Calculated properties

La₆ZnAl₃ in P2₁/m, No. 11 by r2SCAN meta-GGA => ρλ product along the least favorable axis 47.6 ×10⁻¹⁶ Ω m²